First-principles data

* 3C-Ag, (001) slab, 16.0 Å film: SCC-DFTB (tight binding) specific surface energy 1.2 J m⁻²; vs lab value: Ag (Fm-3m): mean surface energy = 1.14 J/m² (crystal-vapour)
* cerussite (PbCO3) (Pnma, #62), (010) slab, 7.7 Å film: WC specific surface energy 0.6 J m⁻²
* NbTaCN (R3m, #160), (11-20) slab, 7.8 Å film: SevenNet-l3i5 (machine-learned potential) specific surface energy 2.2 J m⁻²
* GeSe2 (I-42d, #122), (110) slab, 6.4 Å film: PET-OMat-S (machine-learned potential) specific surface energy 0.4 J m⁻²
* ordered In0.5Ga0.5Sb0.5As0.5 (P3m1, #156), (11-20) slab, 4.3 Å film: PBEsol specific surface energy 0.3 J m⁻²
* C40 TaGe2, (0001) slab, 13.6 Å film: optB88-vdW (remark: doubtful: it includes the strain energy of another functional's geometry) specific surface energy 1.7 J m⁻²
* Li2HCl (R-3m, #166), (10-10) slab, 6.7 Å film: MACE-MPA-0 (machine-learned potential) specific surface energy 0.4 J m⁻²
* ordered Cd0.4Zn0.6S0.6Te0.4 (R3m, #160), (11-20) slab, 4.2 Å film: PBE specific surface energy 0.1 J m⁻²
* In3PAsSb (P3m1, #156), (11-20) slab, 8.9 Å film: PBE specific surface energy 0.4 J m⁻²
* Al3NAs2 (I-4m2, #119), (100) slab, 9.4 Å film: LDA (remark: doubtful: it includes the strain energy of another functional's geometry) specific surface energy 0.8 J m⁻²
* antifluorite Na2S, (111) slab, 11.3 Å film: PBE+D3 (remark: doubtful: it includes the strain energy of another functional's geometry) specific surface energy 0.4 J m⁻²
* Li2GeO3 (Cmc21, #36), (100) slab, 4.8 Å film: PBE+D3(BJ) (remark: doubtful: it includes the strain energy of another functional's geometry) specific surface energy 0.9 J m⁻²